First-principles data

Fe₂NBr₂ (No. 139)
functional: r2SCAN+rVV10
formation energy: -0.30 eV per atom

NbSiSe₂Br₆ (No. 1)
functional: r2SCAN+D4
formation energy: -0.87 eV per atom

SbBr₂F (No. 40)
functional: r2SCAN+D4
formation energy: -1.26 eV per atom

ZrSeCl2 (Pnma)
functional: r2SCAN
formation energy: -1.87 eV per atom